Calculated properties

## Zr₆C₂O [Pnnm, #58], (010) face, film thickness 11.3 Å
DFT (LDA) results
vacuum work function: 3.2 eV

## In₇GaSe₅S₃ [P3m1, #156], neutral missing S atom (V_S) (site 3 of 3), pure-element reservoirs, 48-atom supercell
r2SCAN+D3(BJ) results
formation energy: 2.9 eV

## Sc₆Bi₂SbSe₃ [C2/m, #12]
DFT (LDA) results
ΔHf: -1.3 eV per atom

## In₂Ga₂PSb₃ [R-3m, #166]
DFT-PBEsol results
K0: 64 GPa